First-principles data

an adlayer of atomic P on Rh(100) (1.16 nm² cell) was studied in rev-vdW-DF2 (remark: a forced packing, past saturation), where its work function at a coverage of 14.6 per nm² equals 5.18 eV, its layer-averaged Bader charge of the adsorbates at a surface density of 14.6 nm⁻² equals 0.11 e, its work function at a coverage of 16.3 per nm² equals 4.88 eV and its layer-averaged Bader charge of the adsorbates at a surface density of 16.3 nm⁻² equals 0.09 e.